Simulation summary

Calculations on cubic ZnIn₂S₄ (Fd3̄m, #227) with TASK yield a calculated TASK lowest direct band gap minus fundamental band gap of 0.13 eV.

With TASK, we obtain for NiAs-type BaO (P6₃/mmc, #194) a calculated TASK lowest direct band gap minus fundamental band gap of 0.04 eV.

With TASK, we obtain for LiAgB₂S₅ (C222₁, #20) a calculated TASK lowest direct band gap minus fundamental band gap of 0.06 eV.

Calculations on YAlO₃ (I4/mcm, #140) with TASK yield a calculated TASK lowest direct band gap minus fundamental band gap of 0.04 eV.

Calculations on chalcopyrite AgInS₂ with TASK yield a calculated TASK lowest direct band gap minus fundamental band gap of 0.00 eV.

With TASK, we obtain for Na₂HgCl₄ (Imma, #74) a calculated TASK lowest direct band gap minus fundamental band gap of 0.00 eV.

With TASK, we obtain for KGaF₄ (I4̄2m, #121) a calculated TASK lowest direct band gap minus fundamental band gap of 0.08 eV.

With TASK, we obtain for Ba₃Sc₂UO₉ (P3̄m1, #164) a calculated TASK lowest direct band gap minus fundamental band gap of 0.00 eV.

Calculations on La₃Au₃Sb₄ (I4̄3d, #220) with TASK yield a calculated TASK lowest direct band gap minus fundamental band gap of 0.07 eV.

Calculations on monoclinic Na₃YCl₆ with TASK yield a calculated TASK lowest direct band gap minus fundamental band gap of 0.05 eV.

Calculations on Ga₂HfF₆ (R3̄, #148) with TASK yield a calculated TASK lowest direct band gap minus fundamental band gap of 1.38 eV.

Calculations on LiAgB₂S₄ (F222, #22) with TASK yield a calculated TASK lowest direct band gap minus fundamental band gap of 0.00 eV.

With TASK, we obtain for RbCdAs (P-6m2) a calculated TASK lowest direct band gap minus fundamental band gap of 0.09 eV.

Calculations on Ba₃MgPa₂O₉ (P3̄m1, #164) with TASK yield a calculated TASK lowest direct band gap minus fundamental band gap of 0.08 eV.

Calculations on alpha-B₂O₃ with TASK yield a calculated TASK lowest direct band gap minus fundamental band gap of 0.22 eV.

Calculations on RhSeCl (P6₃mc, #186) with TASK yield a calculated TASK lowest direct band gap minus fundamental band gap of 0.25 eV.